First-principles data

DFT (PBEsol) gives a neutral vacant sulfur site in zinc-blende ZnS [F-43m] (calculated in a cell of 32 atoms) a mean outward NN displacement Δr around the defect of -0.329 Å and a displacement d_max of the most displaced host atom of 0.329 Å.
DFT-LDA predicts that neutral silicon on the cobalt site in CaF2-type cobalt disilicide (calculated in a cell of 24 atoms) has a mean outward NN displacement Δr around the defect of 0.144 Å and a displacement d_max of the most displaced host atom of 0.144 Å.
DFT (PBEsol) gives neutral zinc on the tellurium site (site 4 of 4) in monoclinic Cd₂Zn₃SeTe₄ [Cm] (calculated in a cell of 30 atoms) a mean outward NN displacement Δr around the defect of -0.059 Å and a displacement d_max of the most displaced host atom of 0.150 Å.
PBE+D3(BJ) gives a neutral vacant sulfur site (site 3 of 5) in monoclinic WMo₃S₅Se₃ [Pm] (calculated in a cell of 24 atoms) a mean outward NN displacement Δr around the defect of -0.026 Å and a displacement d_max of the most displaced host atom of 0.071 Å.
DFT (PBEsol) predicts that a neutral vacant barium site in frankdicksonite (barium difluoride) (calculated in a cell of 24 atoms) has a mean outward NN displacement Δr around the defect of 0.293 Å and a displacement d_max of the most displaced host atom of 0.293 Å.
DFT (PBEsol) gives a neutral vacant tungsten site in orthorhombic W₂MoSi₆ [Fmmm] (calculated in a cell of 27 atoms) a mean outward NN displacement Δr around the defect of -0.029 Å and a displacement d_max of the most displaced host atom of 0.045 Å.
DFT-LDA gives a neutral Ba vacancy (10-fold site) in Ba3GeO5 [I4/mcm] (36-atom cell) a mean outward NN displacement Δr around the defect of 0.205 Å and a displacement d_max of the most displaced host atom of 0.290 Å.
DFT (PBEsol) predicts that a neutral Ge vacancy (3-fold site) in SnSi4C3Ge2 [P3m1] (30-atom cell) has a mean outward NN displacement Δr around the defect of -0.479 Å and a displacement d_max of the most displaced host atom of 0.503 Å.